Calculated properties

We ran DFT (PBEsol) on orthorhombic V₂FeNi₅ [Cmmm, no. 65] (with the lattice vectors of V₂FePt₅) (remark: doubtful) and found that its net spin moment is 0.19 μ_B/atom.
When rock-salt CoN is calculated with hybrid DFT (HSE06), the net spin moment is 0.01 μ_B/atom.
We ran rVV10 on monoclinic OsS₂Br₁₂ [C2/m, no. 12] (under 0.5 GPa) and found that its net spin moment is 0.13 μ_B/atom.
When rhombohedral Mg₂In₃MnS₈ [R-3m, no. 166] (under 1 GPa) is calculated with HLE17, the net spin moment is 0.29 μ_B/atom.
When TiVSn2S8 [P2/m] (+2% biaxial strain in the (001) plane) is calculated with HSE06+D3(BJ), the net spin moment is 0.08 μ_B/atom.
When monoclinic BiCrI₆ [C2, no. 5] is calculated with LAK, the net spin moment is 0.38 μ_B/atom.
When NiMoO4 [Cmcm] (spins parallel) is calculated with DFT (PBEsol), the net spin moment is 0.33 μ_B/atom.
We ran DFT (r2SCAN) on tetragonal Ni₅LiP [P4/mmm, no. 123] ([110] axis strained uniaxially by +3%) and found that its net spin moment is 0.17 μ_B/atom.
When tetragonal HfCrAu₆ [P4/mmm, no. 123] is calculated with DFT (r2SCAN) (remark: not the ground state), the net spin moment is 0.60 μ_B/atom.
We ran BLYP on CoCd [P6/mmm] (spins up-up-down) (remark: doubtful) and found that its net spin moment is 0.21 μ_B/atom.
We ran r2SCAN+D3(BJ) on YFeI [P-3m1] and found that its net spin moment is 0.39 μ_B/atom.
When MnVSe3 [P21/m] (+2.25% biaxial strain in the (001) plane) is calculated with HSE12s, the net spin moment is 0.00 μ_B/atom.
We ran DFT (PBEsol) on Ba5V5O14 [P-3m1] (+1.5% biaxial strain in the (0001) plane) and found that its net spin moment is 0.21 μ_B/atom.
When orthorhombic Mn₂NbB₄ [Immm, no. 71] is calculated with DFT (PBEsol), the net spin moment is 0.55 μ_B/atom.
When Sc2MnNi3 [Cmmm] (+1.6% uniaxial strain along [001]) is calculated with DFT-LDA, the net spin moment is 0.63 μ_B/atom.
When Fe2Co2Ni5Au3 [Cm] is calculated with DFT (r2SCAN), the net spin moment is 1.16 μ_B/atom.
We ran hybrid DFT (HSE06) on monoclinic Na₂InNiF₈ [P2/m, no. 10] (with the lattice vectors of Ag₂InNiF₈) and found that its net spin moment is 0.08 μ_B/atom.
When tetragonal Co₄Ni₃Ga [I4/mmm, no. 139] is calculated with DFT (PBEsol), the net spin moment is 0.90 μ_B/atom.
When monoclinic In₂VF₆ [C2/m, no. 12] (magnetic moments reversed on every other (110) plane) is calculated with BEEF-vdW, the net spin moment is 0.00 μ_B/atom.
When cubic TaFeCo₄ [F-43m, no. 216] is calculated with HISS, the net spin moment is 1.54 μ_B/atom.
We ran DFT (PBEsol) on trigonal La₃TiAl₂O₉ [P-3m1, no. 164] and found that its net spin moment is 0.06 μ_B/atom.
We ran mTASK on orthorhombic MgNiGaO₄ [Imma, no. 74] ((100) biaxial strain, ε = +1%) and found that its net spin moment is 0.14 μ_B/atom.
When orthorhombic WCo₅ [Cmmm, no. 65] is calculated with PBEsol+SOC, the net spin moment is 0.76 μ_B/atom.
We ran r2SCAN+D3(BJ) on monoclinic MnI₂ [C2/m, no. 12] and found that its net spin moment is 0.00 μ_B/atom.
When monoclinic Ca₃Mn₂N₄ [C2/m, no. 12] (ferromagnetic configuration) is calculated with vdW-DF-cx, the net spin moment is 0.11 μ_B/atom.
We ran DFT (PBEsol) on cubic MnCu₄In [F-43m, no. 216] (uudd state) and found that its net spin moment is 0.00 μ_B/atom.
When tetragonal PuGa [I4/mmm, no. 139] is calculated with WC, the net spin moment is 2.71 μ_B/atom.
When monoclinic HfZr₂VN₄ [C2, no. 5] (ferromagnetic configuration) is calculated with r2SCAN+rVV10, the net spin moment is 0.26 μ_B/atom.
When rhombohedral WNb₂Co [R-3m, no. 166] is calculated with DFT (r2SCAN), the net spin moment is 0.35 μ_B/atom.
When Dy2BiO2 [I4/mmm] (at 5 GPa) is calculated with DFT (PBEsol), the net spin moment is 1.97 μ_B/atom.
When monoclinic CuWO₃F₂ [P2₁/m, no. 11] is calculated with BEEF-vdW, the net spin moment is 0.14 μ_B/atom.
We ran rev-vdW-DF2 on trigonal OsF₆ [P-31m, no. 162] and found that its net spin moment is 0.29 μ_B/atom.